Simulation summary

| Crystal | Case | Theory | Shortest Ar-Mo distance from the solute [Å] | Bader charge of the Ar solute [e] | Voronoi volume of the Ar solute [Å³] |
|---|---|---|---|---|---|
| Ar at the (530)[001] Σ17 symmetric tilt GB in bcc Mo | optimal segregation site, A = 0.87 nm² per solute atom | r2SCAN meta-GGA | 2.58 | -0.22 | 19.3 |